{"compound": "c-CH2CH2CH2CH2CHCH/Mo(111)", "method": "detailed balance with unit sticking on optB88-vdW//rev-vdW-DF2", "remark": "the same calculation in rev-vdW-DF2 missed its lab check on binding energies", "log10 of the rate constant for desorption in s⁻¹ at 200 °C": 1.4, "log10 of the rate constant for desorption in s⁻¹ at 300 °C": 4.3, "log10 of the rate constant for desorption in s⁻¹ at 400 °C": 6.3}
{"compound": "pristine α-Al2O3(0001)", "system": "surface O atom (bonded to 2 Al, and to Ge of the adsorbate; 0.1 Å above the adsorbate-free surface's top heavy atom) beside reacted GeCl4 (split into Cl3Ge (on Al and O) and Cl (on Al)), 0.73 nm⁻² coverage", "method": "HSE06 ΔSCF on r²SCAN+rVV10 geometries", "remark": "its lab check passed, but had no case like this; other products may be lower", "binding energy E_b of the oxygen 1s level with respect to the vacuum level of the surface without adsorbates (calibrated to one measured line) [eV]": 537.25, "O 1s core-level shift with respect to the substrate line [eV]": 2.01}
{"compound": "4H-SiC(0001) surface with each topmost Si atom terminated by one H atom", "system": "etch step (*C)3SiH + HF(g) → (*C)3SiF + H2(g) (HF replacing H), 0.98 nm² surface cell", "method": "HSE06-D3(BJ)//r²SCAN+rVV10", "remark": "on the hexagonally stacked one of this polytype's two terraces", "vacuum-aligned lowest unoccupied level of the product slab, free of gaseous products [eV]": -3.29}
{"compound": "the aqueous oxidation of the Ge-Si bond of GeH(SiH3)2-SiH3 (a cluster model of SiGe) by HO2⁻", "system": "3 further explicit waters, etchant at 1 mol/L, multistep oxidation", "method": "ωB97M-V/C-PCM//B3LYP-D4", "remark": "this method missed its lab check; ωB97M-V's barriers for Ge and SiGe are far above those from measured etch rates", "overall free-energy barrier ΔG‡ (25 °C, largest climb from the reactants or any earlier minimum) [kJ mol⁻¹]": 42.8, "common logarithm of the transition-state theory (TST) rate per bond per second in 1 molar etchant at 25 °C": 5.3}